[HSE06+D3] Sn₂MgO₃ (space group C2/m), -1% (001) biaxial strain: theoretical Eg^dir = 2.697 eV, harmonic mean of the directional hole effective masses = 1.042 m_e, strain energy = 1.915 meV atom⁻¹, mean in-plane stress (negative in compression) = -1.640 GPa
[PBEsol+DMFT] AlCr₄W (space group F4̄3m): largest persistent d-electron local moment in the paramagnet = 0.147 Bohr magnetons, max. instantaneous d moment = 1.923 Bohr magnetons, mass enhancement m*/m = 1.208